HSE06 (partly with r2SCAN force constants) + T-matrix and Boltzmann transport predicts that a Li$_{\mathrm{C}}$ center in 4H-silicon carbide (polytype 4H, site C(k), defect charge +3, Li relaxed off-site (akin to interstitial + adjacent vacancy), defect density 1e20 cm^-3, scattering by free carriers excluded, direction-averaged) (remark: the same calculation in r2SCAN missed its lab check on dopants that give free carriers; the defect's scattering is probably a little low; from a small supercell, whose images affect the defect strongly) has a relative decrease in lattice thermal conductivity κ$_{L}$ at 300 K of 63 % and a defect-induced thermal resistivity at 300 K of 3.6 m K/kW.